Calculated properties

* bare monoclinic HfO2(-111), ordered monolayer of the alcohol C4H10O (R-OH → RO* + H*, R = butyl, H* on a surface anion), 4.58 molecules per nm², 2 per cell: r2SCAN+rVV10 on rev-vdW-DF2 geometries (remark: not checked against measurements; protons moved, so the layer isn't quite the equation's product) reaction energy per molecule relative to the uncoated surface and gas-phase molecules (negative = favorable) -1.85 eV
* gaseous SiPhF2⁺, singlet, cation of: difluoro(phenyl)silicon: ωB97X-D3(BJ) Hirshfeld charge of the silicon atom 0.86 e, Hirshfeld charge on the phenyl ligand 0.34 e, Hirshfeld partial charge on each fluorine atom -0.10 e
* the reaction Ti(CH3CH(CH2)CH3)CpCl2* → Ti(CH3C(CH2)CH3)CpCl2* + H* on Al-terminated Al3Ti(110): rev-vdW-DF2 (remark: the barrier may be too low, as DFT didn't follow the whole path) d(C–H) at the transition state for the bond being cleaved 1.72 Å, transition-state imaginary-mode wavenumber with immobile slab atoms, sign dropped 647 1/cm, net adsorbate charge at the transition state from Bader analysis -1.01 e, ΔE_ZPE‡ for the forward reaction -0.07 eV
* Mo(NH2)F6 adsorbed on the Mo/N-terminated (001) surface of β-Mo2N: rev-vdW-DF2 d_min(F–Mo), adsorbate F to surface Mo 2.04 Å, d_min(N–Mo), adsorbate N to surface Mo 2.16 Å, max. Mo-F bond length (adsorbate) 2.17 Å, adsorbate Mo–N bond length 2.23 Å
* alpha-gallium mononitride, As_{N}–H_{i} center, charge +1, atom: As with 4 Ga at 2.27 to 2.28 Å, part of the defect: HSE06 ΔSCF on r2SCAN geometries (remark: such values missed their lab check) As 3d BE shift referenced to the arsenic-on-gallium defect with charge +2 -4.40 eV
* rock-salt magnesium monoxide, Li_{Mg}, ground-state configuration in each charge state: DD-r2SCAN (remark: the supercell may bias an open shell's anisotropy; not checked against measurements) lowest principal value of the force dipole tensor at defect charge q = +1, Fermi level at the top of the valence band (positive when it dilates the crystal) 1.3 eV, middle principal elastic dipole moment at charge +1, Fermi level at VBM (sign convention: positive expands the crystal) 3.8 eV, most positive principal value of the elastic dipole tensor for charge state +1, Fermi level pinned at the VBM (positive for an expansive defect) 4.0 eV
* interstitial H near the interface of amorphous HfO2 on amorphous InGaZn4O7, 1.1 Å into the amorphous HfO2 from interface 1, bonded to 1 O at charge +1, bonded to 1 Hf + 1 Zn at charge -1: DFT-r2SCAN (remark: one site in one model; one charge is only metastable; its depth differs with its charge; the same calculation in HSE06 missed its lab check) +1/-1 trap level above the valence band edge of amorphous InGaZn4O7 2.33 eV
* reaction Ir(chd)* → Ir* + chd* on Ir(111), chd: 1,3-cyclohexadiene: optB88-vdW//rev-vdW-DF2 (remark: the same calculation in rev-vdW-DF2 missed its lab check; DFT didn't follow the whole path) barrier height from the adsorbed reactant to the transition state 1.18 eV
* amorphous indium gallium zinc oxide with an atomic ratio of In:Ga:Zn = 2:2:1, O atom (bonded to 3 In and 1 Zn at 1.98 to 2.24 Å), pristine, quenched model 1: HSE06 on r2SCAN geometries (remark: such values missed their lab check; a learned potential made the glass; the sign means little, as η is near 1) oxygen-17 quadrupolar coupling C_Q -1.60 MHz
* Lu-doped InGaZnO4 (R3m, 6.25% of Zn sites, 7.7×10²⁰ cm⁻³), layered Ga/Zn ordering, periodically repeated neutral impurities, r2SCAN lattice of the pure host crystal, spin-orbit coupling not included: LAK on r2SCAN geometries (remark: not checked against measurements) free electrons per dopant 1
* product complex of the gas-phase ligand exchange Cu(acac)2 + AlH3 → CuH(acac) + AlH2(acac), doublet; acac: acetylacetonate: PBE0-D3(BJ)//ωB97X-D3(BJ) (remark: not checked against measurements) enthalpy relative to the separated reactants at 298 K -207.7 kJ/mol
* reaction Ru(Me-amd)2(CO)2(g) + 3 HCHO(g) → Ru(s) + 2 C2H4(g) + 4 HCN(g) + 5 CO(g) + 6 H2(g), Me-amd: N,N'-dimethylacetamidinate: ωB97M(2) with measured sublimation enthalpies (remark: the same calculation in ωB97M-V missed its lab check) change in enthalpy on reaction, ΔH, at 298 K 7.55 eV